{"compound": "tetragonal Mo2NbTaW4", "space_group": "P-4m2", "method": "SCAN", "formation energy [eV per atom]": -0.09}
{"compound": "Ga2O3", "space_group": "Pbcn", "method": "DFT-LDA", "remark": "doubtful: it includes the strain energy of another functional's geometry", "formation energy [eV per atom]": -2.20, "lab value": "Ga2O3 (β, monoclinic, C2/m): formation enthalpy = -2.2576 eV/atom"}